{"formula": "wurtzite-type ZnS with calcium substituted on 8.33% of the cation sites", "case": "stress-free, one quasi-random Zn44Ca4S48 cell, lowest unconstrained path found for polarization reversal in 48 formula units", "xc": "r2SCAN+rVV10", "VTS per cation [Å³]": 40.91, "c/a ratio at the saddle point": 1.601, "computed electronic band gap (at the transition state) [eV]": 2.7}
{"formula": "non-polar Pbcn phase of Hf0.5Zr0.5O2 with 3.12% of the cations replaced by Sr and 6.25% by Ta", "case": "stress-free, one quasi-random Zr15Hf14Ta2SrO64 cell", "xc": "r2SCAN+rVV10", "average volume per cation [Å³]": 36.63}
{"formula": "polar orthorhombic (Pca21) Hf0.5Zr0.5O2 with Ba on 6.25% of the cation sites and Ta on 12.5% of the cation sites", "case": "stress-free, one quasi-random Hf13Zr13Ta4Ba2O64 cell, uniform polarization reversal with oxygen crossing the cation planes, through Pbcm", "xc": "r2SCAN+rVV10", "VTS per cation [Å³]": 33.79, "computed electronic band gap (at the transition state) [eV]": 3.8}
{"formula": "wurtzite AlN alloyed with Li and Hf at 4.17% and 8.33% of the cation sites, respectively", "case": "stress-free, one quasi-random Al42Hf4Li2N48 cell, uniform polarization reversal through the layered hexagonal structure", "xc": "r2SCAN+rVV10", "VTS per cation [Å³]": 20.38, "c/a ratio at the saddle point": 1.295, "computed electronic band gap (at the transition state) [eV]": 2.7}